Crystal & System & Method & Remark & Energy relative to the polar orthorhombic Pca2_1 film [meV per formula unit] \\
\hline
La-doped, O-deficient tetragonal HfO$_2$ (P42/nmc) with La on 6.25% of cation sites and compensating vacancies on 1.56% of O sites & ε$_{xx}$ = ε$_{yy}$ = -1% referred to the polar phase's (111) plane, this phase's own lowest-energy orientation, one SQS realization, Hf$_{30}$La$_2$O$_{63}$ & r²SCAN+rVV10 & this method missed its lab check; the tetragonal cell is distorted, and is tetragonal only on average & 27.4 \\